## YF3(010), ligand transfer F* + Al(CH3)3 → CH3* + AlF(CH3)2, which hands CH3 to a top Y atom (originally bonded to 8 F), 1.66 nm² cell
r2SCAN+rVV10 results
remark: the saddle may be that of another motion
interatomic C-Y distance in the activated complex (bond made by the reaction): 2.53 angstrom
interatomic Al-F distance in the activated complex (bond made by the reaction): 1.69 angstrom
Al-C separation at the saddle point (bond broken in the reaction): 3.44 angstrom
r‡(F-Y), shorter of two cleaved bonds: 2.27 angstrom
F-Y distance at the transition state, a bond that the reaction breaks, longer of two: 4.88 angstrom
lower bound on the imaginary frequency of the transition state: 44 cm-1